DFT results

formula  symmetry  functional  result
CuPS  Pnma  r2SCAN  first-neighbor distance r(P–S) 2.12 Å; first-neighbor distance r(Cu–P) 2.20 Å
RbMnNpO6  P312  r2SCAN+U  first-neighbor distance r(Mn–O) 1.90 Å; first-neighbor distance r(Np–O) 2.01 Å; first-neighbor distance r(Rb–O) 2.88 Å
orthorhombic Y4GaCSb  Cmcm, No. 63  r2SCAN  first-neighbor distance r(Y–C) 2.38 Å; first-neighbor distance r(Y–Ga) 3.07 Å; first-neighbor distance r(Y–Sb) 3.11 Å
monoclinic Hg4SiS6  Cc, No. 9  r2SCAN  first-neighbor distance r(Si–S) 2.11 Å; first-neighbor distance r(Hg–S) 2.52 Å
RhPd2Al4  Cmmm  r2SCAN  first-neighbor distance r(Pd–Al) 2.58 Å; first-neighbor distance r(Rh–Al) 2.59 Å
monoclinic Li3MnRuO6  C2, No. 5  r2SCAN+U  first-neighbor distance r(Mn–O) 1.89 Å; first-neighbor distance r(Ru–O) 1.95 Å; first-neighbor distance r(Li–O) 1.98 Å
triclinic SrCaCr(PO4)2  P-1, No. 2  r2SCAN+U  first-neighbor distance r(P–O) 1.51 Å; first-neighbor distance r(Cr–O) 1.99 Å; first-neighbor distance r(Ca–O) 2.33 Å; first-neighbor distance r(Sr–O) 2.50 Å
orthorhombic manganese metatitanate  Cmcm, No. 63  r2SCAN+U  first-neighbor distance r(Ti–O) 1.71 Å; first-neighbor distance r(Mn–O) 1.97 Å
Cu2CoFe3(PO4)6  P1  r2SCAN+U  first-neighbor distance r(P–O) 1.50 Å; first-neighbor distance r(Co–O) 1.84 Å; first-neighbor distance r(Fe–O) 1.87 Å; first-neighbor distance r(Cu–O) 1.98 Å
Sc3Hf  Imm2  r2SCAN  shortest Sc–Sc distance 3.15 Å; first-neighbor distance r(Sc–Hf) 3.16 Å
monoclinic C8H12CdN6S4  P21/c, No. 14  r2SCAN+rVV10  first-neighbor distance r(N–H) 1.03 Å; first-neighbor distance r(C–H) 1.09 Å; first-neighbor distance r(C–N) 1.17 Å; first-neighbor distance r(C–S) 1.63 Å; first-neighbor distance r(Cd–N) 2.29 Å
rhombohedral PaHSBr  R3m, No. 160  r2SCAN+rVV10  first-neighbor distance r(Pa–H) 2.25 Å; first-neighbor distance r(Pa–S) 2.73 Å; first-neighbor distance r(H–Br) 2.92 Å